compound & symmetry & case & method & remark & result \\
\hline
rhombohedral Al$_{5}$NAs$_{2}$Sb$_{2}$ & R3m, #160 & - & rev-vdW-DF2 & - & density of electronic states g(E) within roughly 0.2 eV on either side of the Fermi level 0.107 states/eV per atom \\
orthorhombic FeMnNi$_{3}$ intermetallic & Imm2, #44 & - & r²SCAN & doubtful: it relaxed to a cell whose proportions differ from the given one's by over 8% & density of electronic states g(E) within roughly 0.2 eV on either side of the Fermi level 0.529 states/eV per atom; spin polarization near E$_{F}$ -42.52 %; maximum atom-resolved spin moment 3.663 μB \\
tetragonal zirconium tungsten germanide (Zr$_{2}$WGe$_{2}$) & P4/mbm, #127 & - & r2SCAN+SOC & - & density of electronic states g(E) within roughly 0.2 eV on either side of the Fermi level 0.243 states/eV per atom \\
tetragonal samarium cobalt germanide (SmCoGe) & P4/nmm, #129 & - & HSE06 & - & density of electronic states g(E) within roughly 0.2 eV on either side of the Fermi level 0.409 states/eV per atom; spin polarization near E$_{F}$ 1.68 %; maximum atom-resolved spin moment 5.846 μB \\
tetragonal CoGaAl intermetallic & P4$_{2}$/mmc, #131 & +3% uniaxial strain along [001], other dimensions held & HSE06 & - & density of electronic states g(E) within roughly 0.2 eV on either side of the Fermi level 0.323 states/eV per atom \\
orthorhombic AlNb$_{3}$ intermetallic & Immm, #71 & on the lattice of AlW3 & PBEsol & - & density of electronic states g(E) within roughly 0.2 eV on either side of the Fermi level 1.000 states/eV per atom; average band velocity magnitude at E$_{F}$ 3.454 10⁵ m/s \\
trigonal strontium iron selenide (SrFe$_{2}$Se$_{6}$) & P$\bar{3}$1m, #162 & at 1.5 GPa & MS0 & - & density of electronic states g(E) within roughly 0.2 eV on either side of the Fermi level 0.446 states/eV per atom; spin polarization near E$_{F}$ -26.53 %; maximum atom-resolved spin moment 1.724 μB \\
hexagonal iron magnesium germanide (FeMg$_{6}$Ge$_{2}$) & P$\bar{6}$2m, #189 & - & LDA & - & density of electronic states g(E) within roughly 0.2 eV on either side of the Fermi level 0.472 states/eV per atom; spin polarization near E$_{F}$ -29.08 %; maximum atom-resolved spin moment 2.292 μB \\
monoclinic ordered CoSi$_{0.5}$Ge$_{0.5}$ & P2$_{1}$, #4 & on the lattice of Ru2SiGe & HISS & - & density of electronic states g(E) within roughly 0.2 eV on either side of the Fermi level 0.111 states/eV per atom \\
tetragonal SrAuSn$_{3}$ intermetallic & I4mm, #107 & - & HSEsol & - & density of electronic states g(E) within roughly 0.2 eV on either side of the Fermi level 0.255 states/eV per atom \\
A15 RhCr$_{3}$ & - & +1.5% shear strain between [110] and [001] & PBEsol & - & density of electronic states g(E) within roughly 0.2 eV on either side of the Fermi level 1.584 states/eV per atom; energy difference ΔE with respect to the unstrained lattice 0.697 meV/atom; shear stress 1.222 GPa \\
monoclinic Ni$_{3}$Au$_{3}$Sn$_{2}$ intermetallic & Pm, #6 & -0.8% biaxial strain in the (001) plane & rSCAN & - & density of electronic states g(E) within roughly 0.2 eV on either side of the Fermi level 0.489 states/eV per atom \\
monoclinic titanium platinum nickel silicide (TiPtNi$_{2}$Si$_{4}$) & Pm, #6 & -3% uniaxial strain along [001] & LDA & - & density of electronic states g(E) within roughly 0.2 eV on either side of the Fermi level 0.574 states/eV per atom \\
orthorhombic Zr$_{2}$Ti$_{2}$Zn intermetallic & Cmmm, #65 & on the lattice of Zr2Ti2Ag & SOGGA & - & density of electronic states g(E) within roughly 0.2 eV on either side of the Fermi level 1.190 states/eV per atom \\
Sc3Pd2GaSn3 & P-6 & on the lattice of Sc3Pd2Al3Ga & HSE06 & - & density of electronic states g(E) within roughly 0.2 eV on either side of the Fermi level 0.217 states/eV per atom \\
tetragonal Ti$_{3}$Fe$_{4}$ intermetallic & I4/mmm, #139 & on the lattice of Mn3Fe4 & GAM & doubtful & density of electronic states g(E) within roughly 0.2 eV on either side of the Fermi level 0.902 states/eV per atom; spin polarization near E$_{F}$ -10.32 %; maximum atom-resolved spin moment 1.887 μB \\
tetragonal AgInGa$_{5}$ intermetallic & P4/mmm, #123 & +2.4% biaxial strain in the (110) plane & PBEsol+D3(BJ)+SOC & - & density of electronic states g(E) within roughly 0.2 eV on either side of the Fermi level 0.361 states/eV per atom \\
orthorhombic Ti$_{5}$Nb intermetallic & Amm2, #38 & -3% uniaxial strain along [001] & mBEEF & - & density of electronic states g(E) within roughly 0.2 eV on either side of the Fermi level 1.320 states/eV per atom \\
monoclinic zirconium niobium germanide (Zr$_{2}$Nb$_{2}$Ge$_{3}$) & C2/m, #12 & +0.75% biaxial strain in the (001) plane & HSE06 & - & density of electronic states g(E) within roughly 0.2 eV on either side of the Fermi level 0.334 states/eV per atom; energy difference ΔE with respect to the unstrained lattice 1.578 meV/atom; half-trace of the in-plane stress tensor (compression negative) 1.844 GPa \\
Ba2TiSnS6 & P4mm & - & LDA+SOC & - & density of electronic states g(E) within roughly 0.2 eV on either side of the Fermi level 0.268 states/eV per atom \\
rhombohedral PdAg$_{2}$Sn$_{4}$ intermetallic & R$\bar{3}$m, #166 & - & PBEsol & - & density of electronic states g(E) within roughly 0.2 eV on either side of the Fermi level 0.427 states/eV per atom \\
Hf3Sb4 & I4/mmm & - & r²SCAN & - & density of electronic states g(E) within roughly 0.2 eV on either side of the Fermi level 0.456 states/eV per atom \\
tetragonal barium lanthanum manganese sulfide (BaLaMn$_{2}$S$_{5}$) & P4/mmm, #123 & -1.5% biaxial strain in the (001) plane & OFR2 & - & density of electronic states g(E) within roughly 0.2 eV on either side of the Fermi level 0.243 states/eV per atom; spin polarization near E$_{F}$ 37.92 %; maximum atom-resolved spin moment 3.819 μB \\
tetragonal zirconium nickel arsenide (ZrNi$_{5}$As) & P4/mmm, #123 & - & PBEsol & - & density of electronic states g(E) within roughly 0.2 eV on either side of the Fermi level 0.486 states/eV per atom \\